amorphous HfO<sub>2</sub> surface with an OH density of 6.7 nm⁻², reaction O-H* + HfCpCl3 → O-Hf(C5H5)Cl2* + HCl (HfCpCl3 = trichloro(cyclopentadienyl)hafnium) at a full inhibitor layer of aniline (bound by aniline + OH* → C6H6N* + H2O; 4.2 per nm²), 1.19 nm² slab cell, gas phase at 10 Pa by transition-state theory on ωB97M-V//r²SCAN+rVV10 (remark: not checked against measurements; a higher saddle may lie on the way; from a constrained structure, not a true saddle; one patch of a glass that a learned potential made; the products lie above the transition state; with estimated vibrations) => log k (base 10, k in s⁻¹) for the surface reaction from the adsorbed state at 250 °C -10.9
amorphous SiO<sub>2</sub> surface with an OH density of 4.1 nm⁻², reaction [C7H5O2]* + Ru(EtCp)2 → EtCp* + [C7H5O2]Ru(EtCp) (Ru(EtCp)2 = bis(ethylcyclopentadienyl)ruthenium) at a full inhibitor layer of benzoic acid (bound by PhCOOH + OH* → C7H5O2* + H2O; 3.4 per nm²), 1.45 nm² slab cell, gas phase at 10 Pa by transition-state theory on rev-vdW-DF2//r²SCAN+rVV10 (remark: not checked against measurements; from a constrained structure, not a true saddle; one patch of a glass that a learned potential made; the slab has a lower form; with estimated vibrations) => log k (base 10, k in s⁻¹) for the surface reaction from the adsorbed state at 250 °C -41.5, decadic logarithm of the reaction probability per incident molecule at 250 °C -54.1